DFT results

compound; space group; system; theory; result
Ca2BiBr; R-3m; -1% uniaxial strain along [0001]; DFT-LDA; "energy relative to the unstrained cell 0.281 meV/atom; uniaxial stress, positive in tension -0.288 GPa"
PbNb2O6; C2/m; ε_biax = +3% in the (001) plane; r²SCAN+rVV10; "energy relative to the unstrained cell 15.50 meV/atom; mean in-plane stress, positive in tension 5.558 GPa"
ordered PbGeS0.5Te1.5; R3m; ε_biax = +2.4% in the (0001) plane; DFT (r2SCAN); "energy relative to the unstrained cell 7.442 meV/atom; mean in-plane stress, positive in tension 1.651 GPa"
NaAgF2; P21/m; +1% uniaxial strain along [100]; r²SCAN+D3(BJ); "energy relative to the unstrained cell 0.285 meV/atom; uniaxial stress, positive in tension 0.691 GPa"
B2Al4P5As; P3m1; (0001) biaxial strain, ε∥ = +1.5%, ε⊥ = 0; DFT (r2SCAN); "energy relative to the unstrained cell 5.458 meV/atom; mean in-plane stress, positive in tension 3.138 GPa"
Cs2AgAuTe2; P-6m2; +1% uniaxial strain along [0001]; DFT (PBEsol); "energy relative to the unstrained cell 0.346 meV/atom; uniaxial stress, positive in tension 0.309 GPa"
Cu2HgGeS2Te2; C2; ε_biax = -2% in the (010) plane; PET-OMat-S (machine-learned potential); "energy relative to the unstrained cell 3.813 meV/atom; mean in-plane stress, positive in tension -1.269 GPa"
α-rhombohedral B; -; ε_biax = +1.2% in the (0001) plane; DFT (PBEsol); "energy relative to the unstrained cell 3.587 meV/atom; mean in-plane stress, positive in tension 6.516 GPa"
Ag3AuTeSe; R3; ε_biax = +1.6% in the (0001) plane; DFT (PBEsol); "energy relative to the unstrained cell 3.327 meV/atom; mean in-plane stress, positive in tension 1.423 GPa"
NbZr2C; Cmcm; +3% biaxial strain in the (010) plane, other dimensions held; PET-OMat-S (machine-learned potential); "energy relative to the unstrained cell 28.44 meV/atom; mean in-plane stress, positive in tension 8.403 GPa"
tetragonal KN3; -; -2% axial strain in the [100] direction; MS1; "energy relative to the unstrained cell 1.115 meV/atom; uniaxial stress, positive in tension -0.777 GPa"
TaNb5S6; P-31m; +3% biaxial strain in the (0001) plane, other dimensions held; MACE-MPA-0 (machine-learned potential); "energy relative to the unstrained cell 38.86 meV/atom; mean in-plane stress, positive in tension 12.08 GPa"
rhombohedral LaGaO3; R-3c; +1.2% biaxial strain in the (0001) plane; PET-OMat-S (machine-learned potential); "energy relative to the unstrained cell 3.635 meV/atom; mean in-plane stress, positive in tension 3.917 GPa"
Mg2ZnAs2; P3m1; ε_biax = -0.75% in the (0001) plane; PET-MAD-S 1.6 (machine-learned potential); "energy relative to the unstrained cell 1.052 meV/atom; mean in-plane stress, positive in tension -1.146 GPa"
ordered Cd0.2Zn0.8S0.6Te0.4; R3m; ε_biax = -0.75% in the (11-20) plane; DFT (PBEsol); "energy relative to the unstrained cell 0.886 meV/atom; mean in-plane stress, positive in tension -0.799 GPa"
zinc-blende AlAs; F-43m; +1.5% biaxial strain in the (110) plane; TM; "energy relative to the unstrained cell 4.846 meV/atom; mean in-plane stress, positive in tension 2.271 GPa"